Computed values

Crystal, Symmetry, Case, Functional, Remark, ΔE_f [eV atom⁻¹]
In2 N1 P1, P3m1, P3m1 order with 38% unlike pairs, r2SCAN, -, -0.06
Au1 Pd1 Sb2, P3̄m1, -, MACE-MPA-0 (machine-learned potential), -, -0.26
Fe7 O12 Si2, C2/c, -, vdW-DF-cx, doubtful: it includes the strain energy of another functional's geometry, -1.57
Cs1 Er1 Te2, R3̄m, -, PBEsol, -, -1.28
Co1 Cu1 Pd2 Sn4, P3m1, -, AM05, doubtful: it includes the strain energy of another functional's geometry, -0.30
Co4 Mo3 Ni5, P4/mmm, -, MACE-MPA-0 (machine-learned potential), -, 0.03
YPtAu4, F-43m, -, rSCAN, doubtful: it includes the strain energy of another functional's geometry, -0.44
Hf4 Ir3 Mo1, I4/mmm, -, rev-vdW-DF2, -, -0.84
Ir4 Mg3 Nb1, I4/mmm, -, LDA, doubtful: it includes the strain energy of another functional's geometry, -0.48
Br3 N3 W2, Pm, -, OFR2, doubtful: it includes the strain energy of another functional's geometry, -0.34
B1 Bi1 Mn1 O1, Pmc2₁, -, r2SCAN, doubtful: it includes the strain energy of another functional's geometry, -0.55
MgTaCo4Ga2, P4/mmm, -, r2SCAN, -, -0.22